{"formula": "HfRu₄Si₄Ta", "sg": "P4/mmm", "case": "lattice fixed to that of Ru₄HfZrSi₄", "xc": "r²SCAN", "mean nearest-neighbour distance [Å]": 2.479, "average distance from the Ta site to its 18 nearest neighbors [Å]": 3.127}
{"formula": "CuPt-ordered InGaSb2", "sg": "R3m", "case": "+2.4% uniaxial strain along [0001]", "xc": "GGA-PBE", "average Poisson strain [%]": -0.463}
{"formula": "SnSSe", "sg": "C2/m", "case": "-1% uniaxial strain along [010]", "xc": "PBE+D3(BJ)", "average volume per atom [Å³/atom]": 24.1}
{"formula": "AsIn₂N", "sg": "Cm", "xc": "GGA-PBE", "calculated band gap [eV]": 0.00}